Crystal, Space group, Method, Volume per atom [Å³ per atom]
monoclinic Na2Y3AgSe6, "C2/m, No. 12", r2SCAN+rVV10, 24.6
orthorhombic Ba3Zn9In2, "Immm, No. 71", r²SCAN, 23.3